Simulation summary

Q: What does optB88-vdW//rev-vdW-DF2 give for the loss of one O atom from adsorbed CC(O)CO to the Ir(100) surface, leaving CC(C)O* and O* (remark: the same calculation in rev-vdW-DF2 missed its lab check)?
A: The forward activation barrier from the adsorbed reactant is 1.20 eV.

Task: estimate the rev-vdW-DF2 result for the dissociation of Rh(acac)3* into Rh(acac)2* and acac* on Rh(211) with 5.6 preadsorbed O atoms per nm² (1.78 nm² cell, acac: acetylacetonate) (remark: this method missed its lab check on clean surfaces' barriers; DFT didn't follow the whole path).
Answer: forward activation barrier from the adsorbed reactant 1.15 eV

Task: estimate the rev-vdW-DF2 result for the reaction Mo((CH3)3CN)2(N(CH3)2)2* → Mo((CH3)3CN)2(CH3NCH2)(N(CH3)2)* + H* on Mo(110) precovered with 2.3 (CH3)3CN per nm² (1.75 nm² of surface per periodic cell) (remark: this method missed its lab check on clean surfaces' barriers).
Answer: forward activation barrier from the adsorbed reactant 0.55 eV

Task: estimate the RPBE//rev-vdW-DF2 result for dissociation of adsorbed Ru(acac)2(CO)2 into Ru(CH3C(O)CHC(CH2)O)(acac)(CO)2* and H* over Ru(10-15) at a precoverage of 5.9 NH per nm² (1.69 nm² cell, acac: acetylacetonate) (remark: the search may have missed a lower arrangement of the layer; the reactant is unbound in this method, so this means little).
Answer: forward activation barrier from the adsorbed reactant 1.09 eV